| compound | space group | system | functional | remark | result |
|---|---|---|---|---|---|
| w-AlN | - | Y_Al–V_Al center, charge -1, spin 1, about Cs symmetry, nucleus: N with 2 Al at 1.78 to 1.79 Å and 1 Y at 2.10 Å, 3.16 Å from the atom with the most spin | DD-PBE0 on HSE06 geometries | the sign means little, as η is near 1 | ¹⁴N nuclear quadrupole coupling constant 2.41 MHz |
| β-Si3N4 | P63/m | Al on Si's site next to B on Si's site, charge -1, spin 1/2, about Cs symmetry, nucleus: N with 1 B at 1.63 Å, 1 Si at 1.78 Å and 1 Al at 1.90 Å, with the most spin | r2SCAN on HSE06 geometries | - | ¹⁴N nuclear quadrupole coupling constant 3.90 MHz; Voronoi atomic spin population ρ 0.735 electrons |
| wurtzite GaN | - | Mg_Ga–Mn_Ga center, charge +1, spin 1, about Cs symmetry, nucleus: N with 1 Mn at 1.76 Å, 2 Ga at 2.02 Å and 1 Mg at 2.14 Å, 1.76 Å from the atom with the most spin | DD-PBE0 on HSE06 geometries | the sign means little, as η is near 1 | ¹⁴N nuclear quadrupole coupling constant 1.40 MHz |
| h-BN | - | B_N–B_N center, at the measured lattice, charge +1, spin 1/2, about Cs symmetry, nucleus: N with 3 B at 1.45 Å, 3.56 Å from the atom with the most spin, mean of 2 alike | r2SCAN on HSE06 geometries | - | ¹⁴N nuclear quadrupole coupling constant 0.19 MHz; Voronoi atomic spin population ρ 0.034 electrons |
| sinoite (Si2N2O) | - | Al_Si–P_Si center, charge -1, spin 1/2, about C1 symmetry, nucleus: N with 2 Si at 1.69 to 1.70 Å and 1 P at 1.89 Å, 1.89 Å from the atom with the most spin | r2SCAN on HSE06 geometries | this charge is never the stable one | ¹⁴N nuclear quadrupole coupling constant -2.36 MHz; Voronoi atomic spin population ρ 0.221 electrons |